Simulation summary

An ultrathin sheet of monoclinic PdCuBr$_6$ [C2/m, #12] (2 monolayers) was studied in r2SCAN+rVV10, where its magnetic moment per atom equals 0.1 μB per atom.
rhombohedral Na₂UI₆ [R3̄, no. 148] was studied in HSEsol, where its magnetic moment per atom equals 0.2 μB per atom.
Within r2SCAN+rVV10, rhombohedral CrTiSiN (11$\bar{2}$0) [R3m, #160] (8.7-Å-thick slab) is found to have a magnetic moment per atom of 0.7 μB per atom.
An ultrathin sheet of monoclinic NiC$_4$N$_2$H$_8$O$_4$ [C2/m, #12] (2 monolayers) was studied in hybrid DFT (HSE06), where its magnetic moment per atom equals 0.1 μB per atom.
full-Heusler MnCu$_2$In (110) (4.3-Å-thick slab) was studied in DFT (r2SCAN), where its magnetic moment per atom equals 1.1 μB per atom.
Within DFT (r2SCAN), 3R-AgNiO$_2$ [R$\bar{3}$m, #166] is found to have a magnetic moment per atom of 0.2 μB per atom.
HfCrAl4 [Pmma] was studied in HSE12, where its magnetic moment per atom equals 0.3 μB per atom.
Within DFT (r2SCAN), trigonal SrNi$_2$F$_6$ (11$\bar{2}$0) [P$\bar{3}$1m, #162] (5.2-Å-thick slab) is found to have a magnetic moment per atom of 0.4 μB per atom.
monoclinic Mn$_2$Zn$_5$ [C2/c, #15] was studied in hybrid DFT (HSE06) (remark: not the ground state), where its magnetic moment per atom equals 1.1 μB per atom.
hexagonal RhNi$_3$ (0001) [P6$_3$/mmc, #194] (4.1-Å-thick slab) was studied in DFT (r2SCAN), where its magnetic moment per atom equals 0.9 μB per atom.
orthorhombic NbFeP (010) [Pnma, #62] (3.6-Å-thick slab) was studied in DFT (PBEsol), where its magnetic moment per atom equals 0.3 μB per atom.
A sheet of ZnMoF6 [C2/m] (2 layers) was studied in r2SCAN+rVV10, where its magnetic moment per atom equals 0.2 μB per atom.
Within r2SCAN+SOC, tetragonal CrTaC$_2$ (110) [P4/mmm, #123] (10.8-Å-thick slab) is found to have a magnetic moment per atom of 0.6 μB per atom.
Within DFT (PBEsol), orthorhombic Sc$_2$MnRh$_3$ (100) [Cmmm, #65] (6.5-Å-thick slab) is found to have a magnetic moment per atom of 0.7 μB per atom.
Within DFT (r2SCAN), Sr2NiF6 [P-3m1] is found to have a magnetic moment per atom of 0.2 μB per atom.
Within AM05, Sc2Mn2CoAl [C2/m] is found to have a magnetic moment per atom of 0.3 μB per atom.
orthorhombic MnNi$_5$ (100) [Cmmm, #65] (7.0-Å-thick slab) was studied in vdW-DF-cx, where its magnetic moment per atom equals 1.1 μB per atom.
The (100) surface of TaCo4Ga3 [I4/mmm] (8.2 Å film) was studied in HISS, where its magnetic moment per atom equals 0.6 μB per atom.
triclinic Fe$_3$PtNi$_4$ [P$\bar{1}$, #2] was studied in DFT (r2SCAN), where its magnetic moment per atom equals 1.5 μB per atom.
Within hybrid DFT (HSE06), the (11-20) surface of Pt3Ni [R-3m] (6.8 Å film) is found to have a magnetic moment per atom of 0.4 μB per atom.
Within LDA+U, triclinic NiCO$_5$ [P1, #1] (remark: doubtful: the run may have ended in a false, metastable or unconverged electronic or spin state) is found to have a magnetic moment per atom of 0.3 μB per atom.
monoclinic FePt$_2$Ni$_8$ [C2/m, #12] was studied in DFT (PBEsol), where its magnetic moment per atom equals 0.8 μB per atom.
A (001)-oriented film of NdTe (t ≈ 10 Å, outermost Nd atoms replaced with La) was studied in PBEsol+SOC, where its magnetic moment per atom equals 0.6 μB per atom.
orthorhombic RhCo$_5$Ni$_2$ (100) [Pmmn, #59] (6.0-Å-thick slab) was studied in hybrid DFT (HSE06) (remark: doubtful: the cells may be in different spin or electronic states, so their differences needn't come from the stated change), where its magnetic moment per atom equals 1.5 μB per atom.